Computed values

- CrC₂ (P6/mmm, no. 191), on the lattice of CrB2: DFT-PBEsol DOS within ~0.2 eV of E_F 0.637 states/eV per atom, avg. Fermi velocity v_F 4.367 10⁵ m/s, DOS spin polarization near E_F 31.44 %, maximum spin magnetic moment on a single atom 1.970 Bohr magnetons
- Ru2Al3 (I4/mmm): optB88-vdW DOS within ~0.2 eV of E_F 0.264 states/eV per atom
- BaLaPd2P2 (P-3m1), at 3 GPa: DFT-r2SCAN DOS within ~0.2 eV of E_F 0.245 states/eV per atom
- Al4N3As (Pmm2): HSEsol DOS within ~0.2 eV of E_F 0.085 states/eV per atom
- ZnP2Te (R3m): vdW-DF2 (remark: doubtful: it relaxed to a cell whose proportions differ from the given one's by over 8%) DOS within ~0.2 eV of E_F 0.504 states/eV per atom, avg. Fermi velocity v_F 3.225 10⁵ m/s
- Ta₂Ir (I4/mmm, no. 139), on the lattice of Zr2Ir: DFT-r2SCAN DOS within ~0.2 eV of E_F 1.064 states/eV per atom, avg. Fermi velocity v_F 4.009 10⁵ m/s, direction-averaged Drude plasma frequency 5.423 eV, Drude ħω_p (ab-plane component) 5.734 eV, Drude plasma frequency for light polarized along c 4.742 eV, ⟨ρλ⟩ (orientational average) 8.399 10⁻¹⁶ Ω m²
- Lu₂SbTe (R3m, no. 160): DFT-PBEsol DOS within ~0.2 eV of E_F 0.562 states/eV per atom, avg. Fermi velocity v_F 3.799 10⁵ m/s, G_Hill 36.81 GPa, modulus of elasticity (Hill average) 93.44 GPa, elastic tensor component C11 102.9 GPa, elastic tensor component C12 40.89 GPa
- LaTiAs₂ (R-3m, no. 166): DFT-HSE06 DOS within ~0.2 eV of E_F 0.479 states/eV per atom, avg. Fermi velocity v_F 4.938 10⁵ m/s